Simulation summary

A C atom (in C9H21O3Ti; bonded to 3 H and C; one of 6 alike) of the adsorbed product of the step N-H* + Ti(OiPr)4 → N-Ti(OiPr)3* + iPrOH on β-Si3N4(0001) (6.0 NH2/nm², 6.0 NH/nm²) (at a coverage of 0.67/nm²) was studied in r2SCAN ΔSCF on r2SCAN+rVV10 geometries (remark: not checked against measurements; the product may have lower forms), where its initial-state part of the C 1s shift (relative to C bonded to 3 H and C in gaseous Ti(OiPr)4) equals -0.13 eV.
Ag segregant at the Ti-terminated Rh(111)/TiN(111) coincidence interface (one impurity atom per 1.00 nm², near-coincidence match of 16:13 surface cells, in-plane rotation 13.9°, misfit accommodated by straining TiN -0.4% and -0.4%) was studied in RPBE (remark: the same calculation in r2SCAN missed its lab check; an idealized interface, with no sites tried inside the TiN; the conductor would break within itself first), where its Rice-Wang change in work of separation per solute atom, solute on the Rh fracture surface (negative if embrittling) equals -0.79 eV.
Vacancy-assisted La migration in orthorhombic molybdenum carbide Mo2C (space group Pbcn, #60) (replacing molybdenum, paired with a molybdenum vacancy, with a < c < b) was studied in optB86b-vdW on r2SCAN geometries (remark: not checked against measurements; activation energies built on it missed their lab check), where its migration energy along [20-1] equals 4.76 eV, its upper bound on the 3D migration barrier equals 4.90 eV and its highest saddle-point energy for solute jumps, relative to the most stable solute–vacancy pair equals 3.84 eV.
Substitutional C on the S site neighboring substitutional Re on the Mo site (CS–ReMo) in 2H-MoS2 (2H polytype, at the measured lattice, charge -1, Cs symmetry, local vibrational mode: the 2nd highest of 3) was studied in r2SCAN, where its fraction of the mode's kinetic energy localized on the defect's C atom equals 0.94 and its angle between the c axis and the displacement of the defect C atom equals 88 degrees.
Within PBEsol + non-self-consistent spin-orbit coupling on rescaled r2SCAN geometries, a free-standing 0.37 nm thick (10-10) film of TaSi2 (space group P6222) (5 atomic layers, both faces Si-terminated and cut 0.66 Å above the next Si layer, 300 K, current along [1-210]) (remark: not checked against measurements) is found to have a ballistic conductance per unit width at E − EF = -0.2 eV of 3.16 G₀/nm, a ballistic conductance per unit width at E − EF = -0.1 eV of 2.90 G₀/nm, a ballistic conductance per unit width at E − EF = +0.1 eV of 2.98 G₀/nm and a ballistic conductance per unit width at E − EF = +0.2 eV of 2.68 G₀/nm.
Within PBEsol (partly with r2SCAN force constants) + T-matrix and Boltzmann transport, substitutional As on the O site (AsO) in alpha-BeO (neutral spin-1/2 center, direction-averaged) (remark: the same calculation in r2SCAN missed its lab check; leaves out scattering by the defect's spin or reorientation; from a small supercell, whose images affect the defect strongly; rough, as an atom is too loosely held to be harmonic) is found to have a lattice thermal conductivity κL (300 K, 1e17 defects/cm³) of 369 W/mK, a kL (300 K, defect conc. 1e18 cm⁻³) of 354 W/mK, a lattice thermal conductivity (LTC) with 1 × 10^19 defects/cm^3 at room temperature of 275 W/mK, a lattice contribution to the thermal conductivity at room temperature with 1 × 10²⁰ defects per cm³ of 105 W/mK and a lattice thermal conductivity at room temperature for a defect concentration of 1 × 10²¹ cm⁻³ of 19.5 W/mK.
Within PBEsol, the band of the Mo-O stretch of O bonded to Ge and Mo (one mode per cell) at the reacting site before the step MoO2Cl* → MoO2* + Cl* (earlier: MoO2Cl2 dissociates at its bond to Cl) on p(2×2) buckled-dimer reconstruction of clean Ge(100) (A_cell = 1.3 nm²) is found to have an average interatomic distance in the bonds that stretch of 1.834 Å.
Within r2SCAN, substitutional Cl on the O site neighboring a vacant O site (ClO–VO) in monoclinic ZrO2 (defect charge +1, O site with CN = 3, host d(O–Zr) = 2.05–2.16 Å) (remark: such values missed their lab check) is found to have an O 1s binding energy shift from the defect-free crystal in the initial-state approximation, for one atom 2.5 Å from the defect centre (lower value of 2 site types at this distance) of 0.30 eV, an initial-state O 1s core-level binding energy shift relative to the pristine crystal for an atom 2.5 Å from the defect center (higher value of 2 inequivalent site types at that distance) of 0.37 eV, an initial-state O 1s core-level shift ΔEB with respect to the perfect crystal for the atom at 2.7 Å from the defect centre of 0.00 eV, an initial-state O 1s core-level shift ΔEB with respect to the perfect crystal for the atom at 3.0 Å from the defect centre of 0.09 eV, an initial-state O 1s core-level shift ΔEB with respect to the perfect crystal for the atom at 3.2 Å from the defect centre of 0.05 eV and an initial-state O 1s core-level shift ΔEB with respect to the perfect crystal for the atom at 3.3 Å from the defect centre of 0.48 eV.
O substituting for N at the Σ3 (111)[1-10] symmetric tilt grain boundary in rock-salt TiN (1 solute atom per 0.70 nm²) was studied in RPBE (remark: not checked against measurements), where its solute segregation energy to the energetically preferred site from a substitutional site in bulk TiN (negative if bound) equals -0.06 eV.
Within optB88-vdW//rev-vdW-DF2, CH3CHI adsorbed on the Ru(0001) surface with 2.5 preadsorbed acetylacetonate ligands per nm² (1.59 nm² cell, acac: acetylacetonate) (remark: the same calculation in rev-vdW-DF2 missed its lab check on clean surfaces) is found to have a formation energy relative to CH4(g), HI(g) and H2(g) of 1.09 eV.
[Fe(C7H4O3)(H2O)4]⁺ in aqueous solution (octahedral, sextet, ligand bound by 1 carboxyl O and 1 phenolic O; ligand, in any protonation state: salicylate) was studied in ωB97M-V/SMD//B3LYP-D4 with no outer waters, where its IAO partial charge of Fe equals 1.89 e, its intrinsic atomic orbital charge on the salicylate ligand equals -1.35 e, its average net charge per water ligand from IAO population analysis equals 0.11 e, its IAO charge on the most positive H equals 0.445 e and its Fe atomic spin density equals 4.29.
A Si atom (bonded to 2 H and 2 N) of intact adsorbed SiH2(NHtBu)2 on fluorinated monoclinic HfO2(-111), with 18.3 F per nm² (coverage 0.76 per nm²) was studied in PBEsol ΔSCF on r2SCAN+rVV10 geometries (remark: its lab check passed, but had no case like this; the surface is metastable, as it has a lower form; a bond of the surface opens), where its BE(Si 2p3/2) relative to E_vac of the surface prior to adsorption (single-line experimental calibration) equals 106.75 eV.
Zn0.67Mg0.33O (wurtzite), In content 4.17% of cation sites, compensating cation vacancies 2.08% of cation sites (cell and ions relaxed to zero stress, one Zn29Mg16In2O48 SQS cell, single ferroelectric domain) was studied in r2SCAN+rVV10, where its clamped-ion elastic stiffness C33 equals 276 GPa.
Within a mean-field microkinetic model on RPBE//rev-vdW-DF2 (worse than guessing on published processes), thermal ALD of RuAl on Al/Ru-terminated RuAl(110) from RuCl4, then Al(C2H5)3 (doses: 10 Pa for 2 s then 100 Pa for 10 s, with 5 s purges) (remark: this model missed its lab check; growth from the precursor alone may be false; self-limited growth, off the film's composition, with solid C favoured) is found to have a net Al atom uptake per ALD cycle at 100 °C of 0.18 atoms/nm² and a net Ru atom uptake per ALD cycle at 100 °C of 3.1 atoms/nm².
Within PBEsol on HSE06 geometries, substitutional La on the Zr site neighboring substitutional Sc on the Hf site (LaZr–ScHf) in ordered Hf0.5Zr0.5O2 (space group Pc, #7) (polar orthorhombic phase, Hf and Zr in alternate (001) planes, charge -1, spin 1/2, about C1 symmetry, nucleus: Zr with 7 O at 2.03 to 2.28 Å, 2.09 Å from the atom with the most spin) (remark: this charge is never the stable one; the isotropic part lacks core polarization) is found to have a Zr-91 spin-dipolar hyperfine constant A_dip (A∥ = A_iso + 2A_dip) of -0.63 MHz.
Vacancy-assisted Ag migration in orthorhombic titanium silicide TiSi (space group Pnma, #62) (on the Ti site, paired with a V_Ti, axes b < c < a) was studied in optB86b-vdW on r2SCAN geometries (remark: not checked against measurements), where its vacancy–solute binding energy, positive for attraction equals 0.34 eV.
Within harmonic transition-state theory on rev-vdW-DF2, CNH2(ads) → NH2(ads) + C(ads) on the mixed Al/Cu-terminated θ-CuAl2(101) surface (remark: this method missed its lab check on barriers) is found to have a log10 of the forward rate coefficient in s⁻¹ at 200 °C of 6.1, a log10 of the forward rate coefficient in s⁻¹ at 300 °C of 7.5 and a log10 of the forward rate coefficient in s⁻¹ at 400 °C of 8.5.
A Ga atom (bonded to 5 O; 2.08 Å from the defect) at an O vacancy (charge 0; the missing O was bonded to 2 In and 2 Ga; nearest metals In at 1.8 Å, Ga at 2.1 Å, Ga at 2.1 Å, In at 2.6 Å and Ga at 3.3 Å) in a-In-Ga-O (cation ratio In:Ga = 1:2) was studied in HSE06 on r2SCAN geometries (remark: such values missed their lab check; a learned potential made the glass), where its ⁷¹Ga NMR quadrupolar coupling parameter C_Q equals 31.0 MHz.
the vapor-phase conversion of Ta(CH3)3Cl2 and CF3 into Ta(CH2)(CH3)2Cl2 and CHF3 by an abstraction mechanism was studied in ωB97X-D3(BJ), where its net atomic charge of Ta in the first product by Hirshfeld partitioning equals 0.65 e, its C–H internuclear separation for the new bond in the second-listed product equals 1.10 Å, its Mayer bond order of the new C-H bond in the second product equals 0.99 and its q(C) (Hirshfeld, second product) equals 0.21 e.
Within rev-vdW-DF2, Co(iPr-dad)2 adsorbed on Si-terminated CoSi2(111) precovered with 2.0 N(CH3)2 per nm² (1.49 nm² cell, iPr-dad: 1,4-diisopropyl-1,4-diazabutadiene) is found to have a sum of net atomic Bader charges over the adsorbate of 0.07 e, an adsorption-induced work function shift Δφ of -0.37 eV and a harmonic ν_max of the adsorbate of 3093 cm^-1.
A surface Y atom (bonded to 6 O, and to O of the adsorbate; 1.5 Å below the adsorbate-free surface's top heavy atom) beside reacted acetic acid (split into C2H3O2 (on Y) and H (on O)) on hydroxylated (111)-oriented slab of bixbyite Y2O3 with 3.1 bridged OH groups per nm² (at a coverage of 0.52/nm²) was studied in r2SCAN on r2SCAN+rVV10 geometries (remark: other products may be lower), where its ground-state QTAIM charge of Y equals 2.23 e and its final-state Bader charge of Y, including the core-hole charge equals 2.53 e.
thermal ALD of Ni on Ni(111) from Ni(iPr-dad)2, then CH3CH2I, then H2 (doses: 10 Pa for 2 s then 100 Pa for 10 s then 100 Pa for 10 s, with 5 s purges, iPr-dad: 1,4-diisopropyl-1,4-diazabutadiene) was studied in a mean-field microkinetic model on r2SCAN+rVV10//rev-vdW-DF2 (worse than guessing on published processes) (remark: this model missed its lab check; the model has no sink for the precursor's carbon, so any that stays limits growth; no growth of Ni, with solid C favoured; that may be false, as this functional puts deposition too far uphill), where its net Ni atom uptake per ALD cycle at 100 °C equals 0.00 atoms/nm².
Within r2SCAN, a Zn atom (bonded to 4 O; 3.91 Å from the defect) at an O vacancy with one H 2.6 Å away (charge -1; as H on metal; the missing O was bonded to 1 Ga and 2 Zn; the metals nearest to the vacant site are Zn at 1.4 Å, Zn at 1.5 Å, Zn at 1.8 Å, Ga at 2.5 Å and Zn at 2.9 Å) in a-Ga-Zn-O (cation ratio Ga:Zn = 1:5) (remark: such values missed their lab check; a learned potential made the glass; it may ionize in a larger cell; metals trap two of the electrons, and in HSE06 such forms are almost never as stable as charge +1) is found to have a nuclear quadrupole coupling constant C_Q of ⁶⁷Zn of -14.7 MHz and a quadrupole asymmetry parameter η of 0.66.
The band of the symmetric Hf-N stretch of N bonded to two C and Hf (one mode per cell) at the reacting site after the step O-H* + Hf(NMe2)4 → O-Hf(NMe2)3* + HNMe2 on MgO(111) covered with bridging OH at 13.1 per square nanometre (A_cell = 0.9 nm²) was studied in r2SCAN+rVV10 (remark: not checked against measurements; the product may have lower forms; less sure, as it couples to atoms that were held), where its IR intensity per cell with the field normal to the surface equals 5.5 km/mol.